| Compound | Space group | System | Theory | Remark | Result |
|---|---|---|---|---|---|
| (In<sub>x</sub>Gd<sub>1−x</sub>)<sub>2</sub>O<sub>3</sub> (x = 0.75) | #206 | disordered solid solution | r2SCAN | - | average In–O nearest-neighbor distance 2.20 Å; average Gd–O nearest-neighbor distance 2.30 Å |
| 3C-GaP | - | nearest-neighbor V<sub>Ga</sub>–Te<sub>P</sub> pair | HSE06 | shallow levels aren't counted | highest stable charge state 1 e; min. stable charge state -2 e |